crystal; theory; remark; result
crystalline NbPt/a-HfO2, with 7 O/nm² at the interface; r²SCAN with HSE06 band edges; "a learned potential made the glass; doubtful"; p-SBH 3.199 eV
largely disordered MoY on amorphous ZrO2 with 2 O/nm² between them; r²SCAN with HSE06 band edges; "a learned potential made the glass; doubtful"; p-SBH 4.40 eV
a-Ti0.7Hf0.3O2/GaN gate stack; r²SCAN with hybrid band edges; a learned potential made the glass; hole barrier from GaN into Ti0.7Hf0.3O2 0.939 eV
crystalline Ti3MoN4/a-HfO2, with 2 O/nm² at the interface; r²SCAN with HSE06 band edges; "a learned potential made the glass; doubtful"; p-SBH 3.692 eV
crystalline AuPt/a-HfO2, with 4.5 O/nm² at the interface; r²SCAN with HSE06 band edges; "a learned potential made the glass; doubtful"; p-SBH 1.596 eV
amorphous Ga0.7Y0.3O1.5 on GaN; r²SCAN with hybrid band edges; a learned potential made the glass; hole barrier from GaN into Ga0.7Y0.3O1.5 1.214 eV
a-Ge0.9Tb0.1O1.95/GaN gate stack; r²SCAN with hybrid band edges; "a learned potential made the glass; 4f levels left out"; hole barrier from GaN into Ge0.9Tb0.1O1.95 2.202 eV
HfNb on amorphous ZrO2; r²SCAN with HSE06 band edges; "a learned potential made the glass; doubtful"; p-SBH 4.12 eV
Ca3Zn/a-HfSiO4; r²SCAN with HSE06 band edges; "a learned potential made the glass; doubtful"; p-SBH 5.165 eV
crystalline Ta3ZrN4/a-HfO2, with 7 O/nm² at the interface; r²SCAN with HSE06 band edges; "a learned potential made the glass; doubtful"; p-SBH 3.354 eV
OsZr/a-Al2O3; r²SCAN with HSE06 band edges; "a learned potential made the glass; doubtful"; p-SBH 4.781 eV
a-Hf0.6Y0.4O1.8/4H-SiC gate stack; r²SCAN with hybrid band edges; a learned potential made the glass; hole barrier from 4H-SiC into Hf0.6Y0.4O1.8 2.462 eV
Zr3Pd/a-Al2O3; r²SCAN with HSE06 band edges; "a learned potential made the glass; doubtful"; p-SBH 4.501 eV
Ni3Mo/a-Al2O3; r²SCAN with HSE06 band edges; "a learned potential made the glass; doubtful"; p-SBH 3.98 eV
a-Ge0.6Al0.4O1.1N0.47/4H-SiC gate stack; r²SCAN with hybrid band edges; a learned potential made the glass; hole barrier from 4H-SiC into Ge0.6Al0.4O1.1N0.47 2.161 eV
crystalline CdMo/a-Al2O3; r²SCAN with HSE06 band edges; "a learned potential made the glass; doubtful"; p-SBH 4.563 eV
a-Al0.7Sc0.3O1.5/GaN gate stack; r²SCAN with hybrid band edges; a learned potential made the glass; hole barrier from GaN into Al0.7Sc0.3O1.5 1.316 eV
crystalline Au on amorphous Al2O3 with 4.5 O/nm² between them; r²SCAN with HSE06 band edges; "a learned potential made the glass; doubtful"; p-SBH 1.655 eV
a-Ta0.8Hf0.2O2.06N0.23/GaN gate stack; r²SCAN with hybrid band edges; a learned potential made the glass; hole barrier from GaN into Ta0.8Hf0.2O2.06N0.23 0.549 eV
Y3Ga/a-Al2O3; r²SCAN with HSE06 band edges; "a learned potential made the glass; doubtful"; p-SBH 5.06 eV
Sc3Pb/a-HfO2; r²SCAN with HSE06 band edges; "a learned potential made the glass; doubtful"; p-SBH 4.597 eV
largely disordered AlAu on amorphous HfO2 with 4.5 O/nm² between them; r²SCAN with HSE06 band edges; "a learned potential made the glass; doubtful"; p-SBH 4.124 eV
amorphous Tm0.9Mg0.1O1.45 on 4H-SiC; r²SCAN with hybrid band edges; "a learned potential made the glass; 4f levels left out"; hole barrier from 4H-SiC into Tm0.9Mg0.1O1.45 2.578 eV
orthorhombic CaAg(001)/orthorhombic Bi2SiO5(100); r²SCAN+rVV10 with HSE06 band edges; this method failed a lab check: a barrier's change between two metals on one substrate; p-SBH 3.13 eV